Simulation summary

1. Sn3Si5 (P-4m2), Ga substituting for Sn (site 2 of 2), 1 in 12: r2SCAN substitution energy E_sub -0.1 eV
2. orthorhombic ordered Sn0.25Si1.25Ge0.5C (Pmm2, No. 25), C-site As (site 1 of 4), on 1 of 16 sublattice sites: PBEsol substitution energy E_sub 0.6 eV
3. tetragonal CrCo3 (P4/mmm, No. 123), Co-site Ir (next to 8 Co and 4 Cr), on 1 of 24 sublattice sites: r2SCAN+rVV10 (remark: doubtful: it includes the strain energy of another functional's geometry) substitution energy E_sub -0.8 eV
4. tetragonal La2PdAgSb4 (P-4m2, No. 115), Pd-site Li, on 1 of 4 sublattice sites: r2SCAN-L (remark: doubtful: it includes the strain energy of another functional's geometry) substitution energy E_sub -0.6 eV
5. half-Heusler MgNiSb, Mg-site In, on 1 of 8 sublattice sites: PET-OMAD-S (machine-learned potential) substitution energy E_sub 0.5 eV
6. rock-salt TiC (Fm-3m), As substituting for Ti, 1 in 16: r2SCAN+SOC substitution energy E_sub 7.2 eV
7. tetragonal Nb7Au (P4/mmm, No. 123), Nb-site Sc (site 3 of 3), on 1 of 28 sublattice sites: SOGGA substitution energy E_sub 0.1 eV
8. cubic Laves phase uranium dialuminide, U-site Lu, on 1 of 8 sublattice sites: MACE-MPA-0 (machine-learned potential) substitution energy E_sub -0.8 eV